crystal & system & theory & remark & bond length Cl-Ir (to the surface) [Å] & height above the adsorbate-free surface's top heavy atom [Å] \\
\hline
0.25 ML O(fcc)/Ir(111)-(2×2) & Cl atom (bonded to Ir of the surface) of reacted GaCl3 (split into Cl2Ga (on Ir) and Cl (on Ir)), at a coverage of 0.98/nm² & r²SCAN+rVV10 & other products may be lower & 2.30 & 1.1 \\